Calculated properties

transition-state theory on optB88-vdW//r2SCAN+rVV10 run on amorphous HfO2 surface with 6.7 F atoms per nm², reaction [C4H9S]* + MoO2Cl2 → Cl* + [C4H9S]MoO2Cl at a full inhibitor layer of butanethiol (bound by BuSH + F* → C4H9S* + HF; 4.2 per nm²), 1.19 nm² slab cell, gas phase at 10 Pa (remark: not checked against measurements; an unconfirmed saddle; one patch of a glass that a learned potential made; the slab has a lower form; with estimated vibrations) finished: log10 of the site-normalized net reaction rate in s⁻¹ at 250 °C, with competing channels neglected = 0.8, log10 of the site-normalized net reaction rate in s⁻¹ at 400 °C, with competing channels neglected = 1.9, log10 of the site-normalized net reaction rate in s⁻¹ at 550 °C, with competing channels neglected = 2.2
transition-state theory on rev-vdW-DF2//r2SCAN+rVV10 run on SiO2(101) (α-cristobalite, NH2 coverage 4.9 nm⁻²), reaction Mo(CO)6 → MoC6O6(NH2)* (in which the surface's Si-N bond parts, with what it took from the surface in brackets), 1.63 nm² slab cell, gas phase at 10 Pa (remark: this method missed its lab check on sticking probabilities; the product can fall back, so it assumes a further step that takes 1 s; the slab has a lower form; the surface is metastable, as it has a lower form; with estimated vibrations) finished: log10 of the site-normalized net reaction rate in s⁻¹ at 150 °C, with competing channels neglected = -13.0, log10 of the site-normalized net reaction rate in s⁻¹ at 250 °C, with competing channels neglected = -10.8, log10 of the site-normalized net reaction rate in s⁻¹ at 350 °C, with competing channels neglected = -10.8, log10 of the site-normalized net reaction rate in s⁻¹ at 450 °C, with competing channels neglected = -11.1
transition-state theory on rev-vdW-DF2//r2SCAN+rVV10 run on clean Cu(111) surface, reaction HfCp(OMe)3 → Hf(C5H5)(OMe)2* + OMe* (HfCp(OMe)3 = (cyclopentadienyl)trimethoxohafnium) at a full inhibitor layer of acetylacetone (enol) (bound by Hacac → C5H7O2* + ½ H2; 2.7 per nm²), less one molecule per cell,, 1.48 nm² slab cell, gas phase at 10 Pa (remark: not checked against measurements; a lower path may exist; the inhibitors move aside, over an unknown barrier; the product can fall back, so it assumes a further step that takes 1 s; with estimated vibrations) finished: log10 of the site-normalized net reaction rate in s⁻¹ at 150 °C, with competing channels neglected = -19.0, log10 of the site-normalized net reaction rate in s⁻¹ at 250 °C, with competing channels neglected = -18.5, log10 of the site-normalized net reaction rate in s⁻¹ at 350 °C, with competing channels neglected = -18.1